Computed values

SiO<sub>2</sub>/GaN stack with interfaces on the polar GaN faces, N atom (bonded to 4 Ga at 1.87 to 1.98 Å; 2.0 Å from the defect's centre; 1.6 Å into the GaN from the interface at the Ga face (0001) of GaN) at a Ga dangling bond (backed by three N) (charge 0; spin moment 1 μB; 0.7 Å into the GaN from the interface at the Ga face (0001) of GaN) in a stack by PBEsol ΔSCF on HSE06 geometries (remark: atoms' shifts narrowly missed their lab check; one small model of the interface) -> initial-state part of the N 1s shift (relative to the mean line inside the GaN without the defect) -0.56 eV, final-state (screening) part of the N 1s shift (relative to the mean line inside the GaN without the defect) 0.03 eV
the reaction Zr(N(CH3)2)4(g) + 3 Al(CH3)3(g) → ZrAl3(s) + 4 CH3NCH2(g) + 5/2 C2H6(g) + 4 CH4(g) by r²SCAN+rVV10//rev-vdW-DF2 (remark: this method missed its lab check, putting depositions too far uphill) -> electronic reaction energy 0.53 eV, reaction free energy with each gas at 1 bar (200 °C) -2.77 eV, reaction free energy with each gas at 1 bar (300 °C) -3.43 eV, reaction free energy with each gas at 1 bar (400 °C) -4.07 eV
titania (TiO<sub>2</sub>) in P4<sub>2</sub>/mnm, rutile-type structure, uniaxial tension along [001], other stresses relaxed by HSE06 on r²SCAN geometries (remark: the same calculation in r2SCAN missed its lab check; in r2SCAN an instability sets in before the peak) -> ideal tensile strength (estimated at r2SCAN's peak strain) 52.7 GPa
Al substituted for Si at the (131) twin boundary in TiSi<sub>2</sub> (C54 structure), areal solute density 1.37 atoms/nm², lattice parameters ordered a < b < c by r²SCAN -> shortest Al-Si distance 2.54 Å, shortest Al-Ti distance 2.67 Å, Bader charge of the Al solute 1.16 e, expansion normal to the boundary, relative to the clean one 0.04 Å
solid C12H28GeN2S2Te (SMILES CN(C)CC(C)(C)[S][Ge]1([Te-])[S]C(C)(C)C[N+]1(C)C), molecular crystal, space group P21/c, 4 formula units per primitive cell by rev-vdW-DF2 (remark: this method missed its lab check on differences between like compounds; this functional's sublimation energies depend on the pseudopotentials) -> static sublimation energy (no vibrations) 142.3 kJ/mol, sublimation enthalpy at 298 K (estimated as the static energy minus 2RT) 137.3 kJ/mol, energy to separate the crystal into unrelaxed molecules 146.9 kJ/mol, energy change of a free molecule on relaxing from its shape in the crystal -4.6 kJ/mol
H<sub>2</sub>/porous graphene (one molecule, free-standing sheet, fused two-ring C10 unit removed, 8 rim atoms with one H each) by rev-vdW-DF2 on r²SCAN+rVV10 geometries (remark: r2SCAN+rVV10 missed its lab check on the few such cases measured) -> adsorption energy (in its physisorption well, negative if bound) -0.061 eV
zinc-blende GeSi in F-43m, W on Si's site, ordered model, charge -1, 1 unpaired electron, no free-carrier scattering, 1e20 defects/cm³ by r²SCAN + T-matrix and Boltzmann transport (remark: this method missed its lab check on dopants that give free carriers; leaves out scattering by the defect's spin or reorientation; the real, disordered material conducts heat much less well; the force constants are rough; sensitive to a small gap between the defect's levels) -> mean phonon-defect scattering rate from the mass change alone (0.5 THz) 0.048 ns⁻¹, mean phonon-defect scattering rate from the mass change alone (1 THz) 1.0 ns⁻¹, mean phonon-defect scattering rate from the mass change alone (1.5 THz) 11 ns⁻¹, mean phonon-defect scattering rate from the mass change alone (2 THz) 140 ns⁻¹, mean phonon-defect scattering rate from the mass change alone (3 THz) 56 ns⁻¹, mean phonon-defect scattering rate from the mass change alone (4 THz) 37 ns⁻¹
SiF<sub>3</sub>-OZr(OH)<sub>3</sub> in an aqueous medium, pre-attack state, target bond denoted by the dash by B3LYP-D4/C-PCM -> Si-O distance (bond to the leaving group) 1.564 Å
gaseous CoCl2(tmeda), name: dichloro(tetramethylethylenediamine)cobalt by G0W0@ωB97X-D3(BJ)//ωB97X-D3(BJ) (remark: not checked against measurements) -> binding energy of occupied level 13 (counted from the highest, with levels of like energy grouped) 10.8 eV, binding energy of occupied level 14 (counted from the highest, with levels of like energy grouped) 10.8 eV, binding energy of occupied level 15 (counted from the highest, with levels of like energy grouped) 11.6 eV, binding energy of occupied level 16 (counted from the highest, with levels of like energy grouped) 11.8 eV, binding energy of occupied level 17 (counted from the highest, with levels of like energy grouped) 11.9 eV, binding energy of occupied level 18 (counted from the highest, with levels of like energy grouped) 11.9 eV
BH on Ir(100), slab cell with a surface area of 1.19 nm² by r²SCAN+rVV10//rev-vdW-DF2 -> mean formation energy per adsorbate (0.8 per nm², against BH3(g) and H2(g)) -2.86 eV, mean formation energy per adsorbate (2.5 per nm², against BH3(g) and H2(g)) -2.87 eV, mean formation energy per adsorbate (5.0 per nm², against BH3(g) and H2(g)) -2.87 eV, mean formation energy per adsorbate (7.6 per nm², against BH3(g) and H2(g)) -2.79 eV, mean formation energy per adsorbate (10.1 per nm², against BH3(g) and H2(g)) -2.62 eV, mean formation energy per adsorbate (13.4 per nm², against BH3(g) and H2(g)) -2.45 eV
tetragonal P4mm KNbO<sub>3</sub>(001) slab between two Ir-terminated IrAl(001) contacts held at the same potential, 16 cation planes thick, ending in NbO2 below and KO above, CsCl-type IrAl strained to fit the film, abrupt single-domain model, polarized toward the top interface, reached by spontaneous reversal from the opposite polarity by r²SCAN+rVV10 (remark: not checked against measurements; the electrode is strained by up to 6.1%; sensitive to the k-mesh; carriers spilled into the film in r2SCAN+rVV10, so barriers and fields reflect a pinned band edge, not the interface) -> out-of-plane electric field in the film (negative if it opposes the polarization) -1.4 MV/cm
0.5 ML O(3-fold hollow)/W(110)-(2×1), surface W atom (bonded to 2 O and 10 W, and to N of the adsorbate; 1.0 Å below the adsorbate-free surface's top heavy atom) beside the adsorbed product of the step Hf(NMe2)4 → Hf(NMe2)3* + NMe2*, areal coverage of 0.88 per square nanometer by RPBE ΔSCF on r²SCAN+rVV10 geometries (remark: its lab check passed, but had no case like this; the product may have lower forms) -> core-level W 4f7/2 binding energy (from the Fermi level, calibrated to one measured line) 31.88 eV, core-level W 4f7/2 binding-energy shift (relative to the substrate's own line) 0.49 eV